First-principles data

Si0.5Ge0.5(100)-(2×1) with one H per dimer atom, etch step H(g) → H (on its neighbour Ge), with the surface's Ge-Ge parted (the first reaction of H• near the Si-Ge back bond of (*Ge)(*Si)SiH2; once the site has reacted with 1 H2), at a site where one Ge atom starts bonded to Si at 2.39, Ge at 2.43, Ge at 2.44, Ge at 2.45 Å, 1.22 nm² cell
functional: r2SCAN+rVV10
remark: this method missed its lab check on barriers; another bond may react more easily; no saddle was found; one random arrangement of the alloy; semilocal DFT tends to lower or remove radicals' barriers
activation barrier (from the start of the path): 0.00 eV

a-Si3N4 with an areal density of 4.3 per nm² for NH2 and 4.3 per nm² for NH, reaction N-H* + WOCl4 → N-WOCl3* + HCl, 1.16 nm² surface unit cell
functional: rev-vdW-DF2//r2SCAN+rVV10
remark: r2SCAN+rVV10 missed its lab check on barriers; includes a surface proton's move; its edge-sharing tetrahedra may be unusually reactive; one patch of a glass that a learned potential made; the saddle may be that of another motion; the slab has a lower form
activation barrier (from the adsorbed state): 1.30 eV

amorphous SiO2 with one OH group to six Si (modelled as Si36O75H6), reaction Si-OH + NH3 → Si-NH2 + H2O of one molecule with one Si-OH bond, at the bond with the lowest transition state found
functional: r2SCAN+rVV10
remark: barely checked against measurements; the glass is a bond-switching model; probably about 0.2 eV too low, to judge by coupled cluster on molecules
activation barrier (from the molecule's lowest state beside the bond): 1.17 eV

methylated amorphous SiO2 with 2.8 Si-CH3/nm² and 1.4 OH/nm² (model of SiOCH), reaction O-H* + HfCp2Cl2 → O-Hf(C5H5)Cl2* + CpH (HfCp2Cl2 = dichlorobis(cyclopentadienyl)hafnium), 1.45 nm² surface unit cell
functional: rev-vdW-DF2//r2SCAN+rVV10
remark: r2SCAN+rVV10 missed its lab check on barriers; a lower path may exist; one patch of a glass that a learned potential made; the slab may have a lower form
activation barrier (from the adsorbed state): 1.20 eV
transition-state energy (relative to the separated reactants): 0.39 eV

clean TiN(100), reaction CHO2* → H* + CO2 at a full inhibitor layer of HCOOH (bound by HCOOH → CHO2* + ½ H2; 5.6 per nm²), 1.78 nm² surface unit cell
functional: r2SCAN+rVV10
remark: this method missed its lab check on layers' densities and losses; a higher saddle may lie on the way
activation barrier: 2.19 eV

H-terminated Ru(0001) with one H atom in every fcc hollow, reaction aniline → NHPh* + H* (by N-H scission), 1.01 nm² surface unit cell
functional: optB88-vdW//r2SCAN+rVV10
remark: r2SCAN+rVV10 missed its lab check on barriers
activation barrier (from the adsorbed state): 2.04 eV
transition-state energy (relative to the separated reactants): 1.23 eV

amorphous HfOF2, ligand transfer F* + Hhfac → hfac* + HF, which hands hfac to a top Hf atom (originally bonded to 6 F), 1.39 nm² cell
functional: r2SCAN+rVV10
remark: this method missed its lab check on barriers; a higher saddle may lie on the way; one site of one small amorphous model; the barrier may be largely the molecule's release from another site
activation barrier (from the adsorbed state): 1.37 eV
transition-state energy (relative to the separated reactants): -0.48 eV
reverse barrier (from the adsorbed products): 0.30 eV
overall barrier (largest rise from any state to a later one, desorption included): 1.72 eV

Ge(111) with a full layer of Cl, one on each top Ge atom, etch step (*Ge)GeCl3 → *GeCl + GeCl2(g) (GeCl2 leaving; once the site has reacted with 2 HCl), surface unit cell of 1.25 nm²
functional: r2SCAN+rVV10
remark: this method missed its lab check on barriers; includes the strain of a crowded layer; its electronic state is in doubt
activation barrier: 0.40 eV
reverse barrier (from the adsorbed products): 0.71 eV
overall barrier (largest rise from any state to a later one, desorption included): 0.40 eV

clean C54-TiSi2(001), reaction HfI4 → HfI3* + I*, 1.57 nm² surface unit cell
functional: RPBE//r2SCAN+rVV10
remark: r2SCAN+rVV10 missed its lab check on barriers; other bonds change too; the saddle may be that of another motion; the slab has a lower form
activation barrier (from the adsorbed state): 0.36 eV
transition-state energy (relative to the separated reactants): -2.25 eV

non-crystalline Al2O3 with 7.2 surface OH groups per square nanometer, reaction Mo(C6H6)2 → Mo(C6H6)* + C6H6 at a full inhibitor layer of aniline (bound by aniline + OH* → C6H6N* + H2O; 4.5 per nm²), less one molecule per cell,, 1.11 nm² surface unit cell
functional: rev-vdW-DF2//r2SCAN+rVV10
remark: not checked against measurements; from a constrained structure, not a true saddle; one patch of a glass that a learned potential made; the constraint may raise the top; the slab has a lower form
activation barrier (from the adsorbed state): 5.13 eV

Si(100)-2×1:H, with a single H on every dimer atom, reaction SnCl4 → SnCl3* + Cl*, 1.18 nm² surface unit cell
functional: rev-vdW-DF2//r2SCAN+rVV10
remark: r2SCAN+rVV10 missed its lab check on barriers
activation barrier (from the adsorbed state): 1.51 eV
transition-state energy (relative to the separated reactants): 1.15 eV

otherwise clean (110)-oriented GaAs surface, reaction H2(g) + CH3* → H* + CH4(g) (exchange with a surface group; the molecule's H atom bonds to the surface group's C atom, and the rest of the molecule stays on the surface) at a surface Ga atom, neighbouring As capped by H, 1.35 nm² simulation cell
functional: r2SCAN+rVV10
remark: not checked against measurements
activation barrier (from the adsorbed state): 1.36 eV
transition-state energy (relative to the separated reactants): 1.28 eV
reverse barrier (from the adsorbed products): 1.52 eV
overall barrier (largest rise from any state to a later one, desorption included): 1.36 eV

CaMgSi2O6 with an amorphous structure, reaction Si-O + H2O → Si-OH + H-O of one molecule with one Si-O bond, avg. over 3 typical bond sites
functional: r2SCAN+rVV10
remark: barely checked against measurements; a learned potential made the glass; probably about 0.2 eV too low, to judge by coupled cluster on molecules; the search is unsure in glasses with a metal; at some sites the attacked bond doesn't fully break; includes the molecule's move from another atom, where it may react more easily; at some sites a higher saddle may lie on the way
activation barrier (from the molecule's lowest state beside the bond): 1.30 eV

H-terminated Si(001)-(2×1) with a single Sn atom as the dimer partner of the first atom, reaction H* + H* → H2(g) (recombinative desorption) at neighbouring atoms of two dimers in one row (Si-H and Si-H), surface cell area 2.36 nm²
functional: HSE06-D3(BJ)//r2SCAN+rVV10
remark: r2SCAN+rVV10 missed its lab check on barriers
activation barrier: 2.33 eV
reverse barrier (from the adsorbed products): 0.06 eV
overall barrier (largest rise from any state to a later one, desorption included): 2.34 eV

bare Ir(111), reaction MoOCl4 → MoOCl3* + Cl* (dissociative adsorption), 1.02 nm² cell
functional: RPBE//r2SCAN+rVV10
remark: r2SCAN+rVV10 missed its lab check on barriers; a higher saddle may lie on the way; a lower path may exist; the saddle covers only a later part of the step
activation barrier (from the start of the path): 0.00 eV
transition-state energy (relative to the separated reactants): -0.67 eV
reverse barrier: 0.29 eV

non-crystalline HfO2 with 6.7 surface OH groups per square nanometer, reaction BuSH → SBu* + H* (by S-H scission; BuSH = butanethiol), 1.19 nm² surface unit cell
functional: optB88-vdW//r2SCAN+rVV10
remark: r2SCAN+rVV10 missed its lab check on barriers; one patch of a glass that a learned potential made
activation barrier (from the adsorbed state): 0.32 eV
transition-state energy (relative to the separated reactants): -0.85 eV